First-principles data

| Compound | System | Method | Remark | Equilibrium defect charge at E_F − E_V = 0, referenced to the 4H-SiC valence band [e] | Thermodynamically stable charge state with the Fermi level at the 4H-SiC CBM [e] |
|---|---|---|---|---|---|
| C_Si near the 4H-SiC(112̄0)/SiO₂ interface | d = 0.9 Å into 4H-SiC from interface 1 | HISS | one site in one model; shallow levels aren't counted | 1 | -1 |